Calculated properties

crystal & space group & system & theory & result \\
\hline
Hf$_{3}$NiC & Cmcm, No. 63 & - & WC & density of states within about 0.2 eV of the Fermi energy 0.645 states/eV per atom \\
Mo2P & I4/mcm & on the lattice of Mo2B & rev-vdW-DF2 & density of states within about 0.2 eV of the Fermi energy 0.606 states/eV per atom \\
Fe$_{6}$SnSi & P4/mmm, No. 123 & - & DFT-r2SCAN & density of states within about 0.2 eV of the Fermi energy 0.658 states/eV per atom; degree of spin polarisation around E$_{F}$ -44.38 %; largest single-site spin moment (m$_{max}$) 2.727 μ_B \\
W$_{2}$IrAg & Pmm2, No. 25 & under 4 GPa & BEEF-vdW & density of states within about 0.2 eV of the Fermi energy 0.683 states/eV per atom; mean Fermi velocity ⟨v$_{F}$⟩ 3.865 10⁵ m/s \\
Zr$_{5}$Sb & Cmmm, No. 65 & - & DFT-PBEsol & density of states within about 0.2 eV of the Fermi energy 1.120 states/eV per atom \\
Pb$_{2}$WTiO$_{6}$ & C2/m, No. 12 & - & TM & density of states within about 0.2 eV of the Fermi energy 0.393 states/eV per atom \\
CoAg & P4/nmm & - & PBEsol+SOC & density of states within about 0.2 eV of the Fermi energy 0.729 states/eV per atom; largest single-site spin moment (m$_{max}$) 1.665 μ_B; largest orbital moment magnitude on any atom 0.069 μ_B \\
TiCuNiGa & F-43m & - & DFT-HSE06 & density of states within about 0.2 eV of the Fermi energy 0.273 states/eV per atom; mean Fermi velocity ⟨v$_{F}$⟩ 4.852 10⁵ m/s \\
FePt$_{4}$Pd$_{4}$ & I4/mmm, No. 139 & - & DFT-PBEsol & density of states within about 0.2 eV of the Fermi energy 0.989 states/eV per atom; degree of spin polarisation around E$_{F}$ -7.64 %; largest single-site spin moment (m$_{max}$) 3.347 μ_B \\
Zr4Ir2Co & R-3m & - & DFT-r2SCAN & density of states within about 0.2 eV of the Fermi energy 0.524 states/eV per atom; degree of spin polarisation around E$_{F}$ 30.23 %; largest single-site spin moment (m$_{max}$) 1.566 μ_B \\
Ge2Te & Cmcm & on the lattice of Si2Te & DFT-r2SCAN & density of states within about 0.2 eV of the Fermi energy 0.159 states/eV per atom \\
SnSb$_{3}$ & R$\bar{3}$m, No. 166 & - & MS-PBEl & density of states within about 0.2 eV of the Fermi energy 0.396 states/eV per atom \\